Computed values

We ran GGA-PBEsol on WNb2CN2 (C2) and found that its E_f is -0.91 eV/atom.
When InBi (Fm-3m) is calculated with DFT-LDA, the DOS near E_F (about ±0.2 eV) is 0.640 states/eV per atom and the mean Fermi velocity ⟨v_F⟩ is 10.89 10⁵ m/s.
When ScLuO3 (P3m1) is calculated with SevenNet-l3i5+D3(BJ) (machine-learned potential) (remark: without LO-TO splitting), the maximum zone-center phonon frequency (no LO-TO splitting) is 538 cm⁻¹.
When La2O3 (P-4m2) is calculated with WC, the calculated E_gap is 2.19 eV. When La2O3 (P-3m1) is measured, the band gap is 5.5 eV.
We ran GGA-PBE on MnB2 (P6/mmm) (remark: not the ground state) and found that its a is 2.983 Å, its unit cell dimension c is 2.933 Å, its ρ is 5.624 g/cm³, its mean nearest-neighbor separation is 1.902 Å, its shortest center-to-vertex distance in the Mn coordination polyhedron is 2.262 Å and its first-shell Mn bond distance (max.) is 2.262 Å. When MnB2 (P6/mmm) is measured, a = 3.008 Å (C32) and the density is 5.37 g/cm³ (X-ray density).
We ran optB88-vdW on CoNiSi2 (Pmn2_1) and found that its calculated E_gap is 0.00 eV.
When In4PAs2Sb (Pm) is calculated with HSE (remark: doubtful: the step to a band edge, which was taken from another method's bands, may not hold here), the calculated E_gap is 0.00 eV.
When Ge5C (I-4m2) is calculated with GGA-PBE, the volume is 19.7 Å³ per atom.